Co$_\text{Zr}$ in m-ZrO$_{2}$ (charge -2, spin 3/2, about C1 symmetry, nucleus: O with 2 Zr at 1.99 to 2.07 Å and 1 Co at 2.10 Å, 2.1 Å from the atom with the most spin) was studied in r²SCAN on HSE06 geometries, where its ¹⁷O quadrupole coupling constant equals -1.41 MHz and its spin-up minus spin-down electron count in the atom's Voronoi cell equals 0.036 electrons. F on O's site next to Sc on Hf's site in monoclinic HfO2 in P21/c (charge +1, spin 1/2, on the O site with 3 Hf at a mean 2.08 Å, about C1 symmetry, nucleus: O with 3 Hf at 2.04 to 2.15 Å, 2.71 Å from the atom with the most spin) was studied in r²SCAN on HSE06 geometries, where its ¹⁷O quadrupole coupling constant equals 1.03 MHz and its spin-up minus spin-down electron count in the atom's Voronoi cell equals 0.077 electrons. Within r²SCAN on HSE06 geometries, the H$_\text{i}$-Hf$_\text{Al}$ associate in theta-Al$_{2}$O$_{3}$ (charge +1, spin 1/2, on the Al site with 6 O at a mean 1.93 Å, about Cs symmetry, nucleus: O with 2 Al at 1.77 to 1.82 Å and 1 Hf at 2.02 Å, 2.4 Å from the atom with the most spin, mean of 2 alike) (remark: this charge is never the stable one) is found to have a ¹⁷O quadrupole coupling constant of -1.69 MHz and a spin-up minus spin-down electron count in the atom's Voronoi cell of 0.068 electrons. N on O's site next to interstitial H in alpha-quartz GeO2 in P3121 (charge +1, spin 1/2, about C1 symmetry, nucleus: O with 2 Ge at 1.74 to 1.75 Å, 3.16 Å from the atom with the most spin) was studied in r²SCAN on HSE06 geometries, where its ¹⁷O quadrupole coupling constant equals -7.04 MHz and its spin-up minus spin-down electron count in the atom's Voronoi cell equals 0.016 electrons.